lone Ir ad-atom on Mo(211)
functional: r²SCAN+rVV10
remark: the program warned about an electronic state; the slab's magnetism may be an artefact
nearest-neighbour distance to Mo at the saddle point for the most facile hop: 2.48 Å
height above the topmost atom of the clean surface at the saddle point of the lowest-barrier hop: 1.21 Å
Bader charge at the transition state for the most favourable hop: -0.93 e
unsigned Hirshfeld spin moment of the adatom in the transition state for the easiest hop: 0.03 μB